Calculated properties

compound  space group  case  theory  remark  result
Sn₄Se₃SC₄N₄F₄  Pm  -  rev-vdW-DF2  -  calculated bandgap energy 2.53 eV
orthorhombic Co₂Si(1 1 0)  -  slab thickness = 5.8 Å  HSE  doubtful  work function φ 4.51 eV
MgRuGa(1 1 0)  I4mm  slab thickness = 13.5 Å  HSE  doubtful: it includes the strain energy of another functional's geometry  surface energy per unit area 1.63 J/m^2
BaRhCu2  R-3m  (11-20) surface, 8.5 Å film  HSE  -  electronic density of states near the Fermi level (within about 0.2 eV) 0.385 states/eV per atom
ordered Sc₀.₁₂₅In₀.₃₇₅Al₀.₅N  P3m1  Ga atom occupying an In lattice site (site 3 of 3), 1 out of 9  GGA-PBEsol  -  calculated width of the largest electronic gap close to EF 1.062 eV; calculated E_gap (HOMO-LUMO) 1.062 eV
ordered AlP₀.₅As₀.₅(1 0 0)  Pca2₁  slab thickness = 6.8 Å  r²SCAN  -  ionization energy 5.93 eV
CrIrNi  -  (010) film, about 8 Å thick (on the ordered crystal's own axes), with W for the outermost Cr  HISS  -  calculated bandgap energy 0.00 eV
BaSn3  I4/mmm  -  MACE-MPA-0 (machine-learned potential)  -  incompressibility 35 GPa
PdAuAl₄  -  (101) slab, approximately 14 Å thick, {111} in cubic notation, with tin replacing the outermost aluminum  optB86b-vdW  -  work function φ 4.39 eV
RaMg₂S₃(0 1 0)  Immm  slab thickness = 5.2 Å  HISS  -  calculated bandgap energy 4.25 eV
ordered InAs₀.₄Sb₀.₆  C2/m  neutral In vacancy defect (next to 3 As and 3 Sb), supercell size: 30 atoms  GGA-PBEsol  -  electronic density of states near the Fermi level (within about 0.4 eV) 0.465 states/eV per atom
K2NiF4-type Ba₂ZrO₄  -  Lu atom occupying a Ba lattice site, 1 out of 10  GGA-PBEsol  -  ΔE_sub 0.95 eV
Ca4MgAg3  P4/mmm  neutral Ag vacancy (site 3 of 3), 32-atom cell, from the pure elements  PET-MAD-S 1.6 (machine-learned potential)  -  formation energy E_f 0.75 eV
ordered Sn₀.₁₂₅Ge₀.₂₅Si₀.₆₂₅  I4̄2m  -  GFN1-xTB (tight binding)  -  V/N 23.6 A^3/atom
Nb₃AlC  Cmcm  neutral C vacancy defect, supercell size: 30 atoms  HSE  -  electronic density of states near the Fermi level (within about 0.4 eV) 0.375 states/eV per atom
Pt₃NiAl₅  P3m1  -  HSE  -  electronic density of states near the Fermi level (within about 0.4 eV) 0.387 states/eV per atom
NiAs-type BaO  -  Lu atom occupying a Ba lattice site, 12.5% Lu doping  LAK  doubtful  net μ_spin per cell 0.345 μ_B; max. atomic spin moment ms 0.019 μ_B
MgMn₂O₈  P3̄m1  two-dimensional (2D) nanosheet, 1-layer  rVV10  -  enthalpy of formation -1.61 eV/atom
ordered Mg₀.₂₅Cd₀.₂₅Hg₀.₅Te  R3m  -  GGA-PBEsol  -  Voigt–Reuss–Hill shear modulus 13.18 GPa; VRH Young's modulus 35.64 GPa; C11 62.42 GPa; C12 32.02 GPa; C13 27.00 GPa; C33 63.61 GPa
HfSn₂S₂Se₄  -  neutral Se vacancy defect (next to 2 Hf and 1 Sn) in a sheet, supercell size: 27 atoms  optB88-vdW  doubtful  E_vac − E_CBM 5.47 eV
Mg₂Pt₆B  P4/mmm  neutral native Pt interstitial, 36-atom supercell, elemental reference states  PET-OMat-S (machine-learned potential)  -  formation energy E_f 2.23 eV
GeCr₂VSe₆  R3  -  HSE  -  electronic density of states near the Fermi level (within about 0.4 eV) 0.162 states/eV per atom; spin polarization near the Fermi level 49.75 %; max. atomic spin moment ms 3.136 μ_B
TiPtCuAl  F4̄3m  neutral Ti-on-Pt antisite, 32-atom supercell, elemental reference states  rev-vdW-DF2  doubtful: it includes the strain energy of another functional's geometry  formation energy E_f 2.97 eV
Sc₄Ir₂Pt  R3̄m  neutral Ir vacancy defect, 28-atom supercell, elemental reference states  PET-OMAD-S (machine-learned potential)  -  formation energy E_f 2.79 eV
ScPdGa(112̄0)  P6̄m2  slab thickness = 10.9 Å  GGA-PBEsol  -  work function φ 4.38 eV
In4Ga2P5As  Pm  neutral In vacancy (site 1 of 4), 24-atom cell  PBEsol+D3(BJ)  doubtful: the moment doesn't fit the electron count, so bands are partly filled on this k-mesh  calculated width of the largest electronic gap close to EF 0.221 eV; calculated E_gap (HOMO-LUMO) 0.000 eV
InGa₅Te₄S₂  Cm  two-dimensional (2D) nanosheet, 1-layer  r²SCAN+D3(BJ)  -  average nearest-neighbor distance 2.485 Å; vertical height h between the lowest and highest atoms 5.697 Å; cell parameter a 3.972 Å; unit-cell edge length b 22.74 Å
CuGe  P6₃/mmc  neutral Cu vacancy defect, supercell size: 32 atoms  r²SCAN+SOC  -  electronic density of states near the Fermi level (within about 0.4 eV) 0.312 states/eV per atom
Zr₂NiCu  P2₁/m  -  GGA-PBEsol  -  softest optical mode frequency at q = 0 (negative if unstable) 64.40 1/cm
Ga3NPAs  Imm2  (100) surface, 5.5 Å film  GGA-PBEsol  -  ionization energy 4.75 eV
Sc₂CF₂  P3̄m1  two-dimensional (2D) nanosheet, 2-layer stack  HSE06+D3  -  E_vac − E_CBM 3.48 eV
Co₂ZrSi₂  I4/mmm  In atom occupying a Co lattice site, 1 out of 10  r²SCAN  -  electronic density of states near the Fermi level (within about 0.4 eV) 0.553 states/eV per atom